DFT results

When the iron-lithium pair (Fe_Ga–Li_Ga) in wurtzite gallium(III) nitride [P63mc] (charge -2, spin 5/2, about Cs symmetry, nucleus: Ga with 4 N at 1.93 to 1.96 Å, 3.21 Å from the atom with the most spin, mean of 2 alike) is calculated with r2SCAN on HSE06 geometries, the quadrupole coupling eQVzz/h of ⁶⁹Ga is -5.68 MHz and the net spin on the atom (in its Voronoi cell) is 0.011 electrons.